| crystal | symmetry | case | measured | theory | result |
|---|---|---|---|---|---|
| CrO(OH) | Pmn21 | - | CrO(OH) (bracewellite, Pnma): density = 4.47 g/cm³ (single crystal) | r2SCAN+U | density 4.51 g/cm³ |
| DyAsO4 (dysprosium arsenate) | I4_1/amd | - | - | r2SCAN | density 6.38 g/cm³; energy relative to competing phases -237 meV per atom |
| orthorhombic calcium silicon nitride | - | - | - | r2SCAN | density 3.33 g/cm³; energy relative to competing phases -51 meV per atom; cohesive energy 5.51 eV atom⁻¹ |
| AlPO4 (aluminium phosphate) | C2 | - | AlPO4 (trigonal, P3121): density = 2.566 g/cm³ (293 K) | PBEsol | density 1.93 g/cm³ |
| Fe3W7N12 | C2/m | - | - | r2SCAN | density 11.93 g/cm³; energy relative to competing phases 0 meV per atom; cohesive energy 6.26 eV atom⁻¹; total DOS at the Fermi energy 0.09 per eV per atom |
| SmPdPb | P-62m | - | - | PBE | density 10.72 g/cm³; energy relative to competing phases -48 meV per atom; total DOS at the Fermi energy 0.45 per eV per atom |
| CuTaS3 | Pnma | no spin | - | r2SCAN | density 5.68 g/cm³; cohesive energy 5.06 eV atom⁻¹ |
| BaCoO2 | I-42d | - | - | r2SCAN | density 6.20 g/cm³; energy relative to competing phases 92 meV per atom; cohesive energy 5.04 eV atom⁻¹ |